First-principles data

With RPBE, we obtain for C<sub>2</sub>H<sub>4</sub> adsorbed on Ru(0001)-(2×2)-O with 0.25 ML O in hcp hollows (molecularly adsorbed at 0.99 per nm²) a shortest C_ads–Ru_surf bond distance of 2.33 Å.